Simulation summary

According to ωB97M-V//ωB97X-D3(BJ), the WHCl$_3$⁻ + Cl dissociation channel of isolated WHCl$_4$⁻ (remark: not checked against measurements) has a dissociation energy at 0 K of 4.11 eV.

According to r2SCAN+rVV10, the ligand transfer F* + AlCl(CH3)2 → CH3* + AlFCl(CH3), which hands CH3 to a top Al atom (originally bonded to 5 F) on α-AlF$_3$(01-12), five-coordinated site (1.92 nm² supercell) has a length of the new C-Al bond in the product of 1.96 Å.

At the r²SCAN level, Sb solute atom at an Rh lattice site, coherent TB on (111), in Rh (Fm-3m) shows a Bader charge of Sb (on the site nearest the fault plane) of 0.71 e, a distance from Sb to its nearest atom (on the site nearest the fault plane) of 2.721 Å, a Bader charge of Sb (far from the fault) of 0.72 e, a distance from Sb to its nearest atom (far from the fault) of 2.719 Å and a relaxation volume (far from the fault) of 5.5 Å³.

According to transition-state theory on ωB97M-V//r2SCAN+rVV10, bis(ethylcyclopentadienyl)ruthenium adsorbed on a full inhibitor layer of (dimethylamino)dimethyl(3,3,3-trifluoropropyl)silane (bound by SiMe2(C2H4CF3)(NMe2) + H* → SiC5H10F3* + C2H7N; 0.7 per nm²) on methylated amorphous SiO2 (a model of SiOCH), with 2.8 Si-CH3 and 1.4 OH per nm² (1.45 nm² cell, gas at 10 Pa) (remark: not checked against measurements; one patch of a glass that a learned potential made; the slab may have a lower form; with estimated vibrations) has a log10 of the equilibrium fractional coverage by the intact molecule, ignoring reactions (250 °C) of -7.3.